Task: estimate the PET-OMAD-S (machine-learned potential) result for K2ClBr (space group No. 12).
Answer: V/N 32.7 Å3/atom

Task: estimate the PBE+D3(BJ) result for Cd2ZnBr6 (space group No. 164) (remark: doubtful).
Answer: hole effective mass mh* harmonically averaged over directions 1.127 m_e